{"compound": "Sn₇Si₅", "space_group": "No. 156", "system": "-3% biaxial strain in (0001), no Poisson relaxation", "method": "PBE", "remark": "doubtful", "strain energy Es [meV/atom]": 20.24}
{"compound": "Cd₃Zn₃S₅Te", "space_group": "No. 156", "method": "PET-OMat-S (machine-learned potential)", "heat of formation [eV/atom]": -0.63}
{"compound": "C₅Si₇", "space_group": "No. 156", "method": "PBE", "V/N [Å3/atom]": 12.0}
{"compound": "ZnPbCl₆", "space_group": "No. 148", "method": "WC", "remark": "doubtful: it includes the strain energy of another functional's geometry", "heat of formation [eV/atom]": -0.78}